Computed values

| crystal | space group | method | heat of formation [eV per atom] |
|---|---|---|---|
| BaZnOTe | P6₃mc, #186 | HSEsol | -1.8 |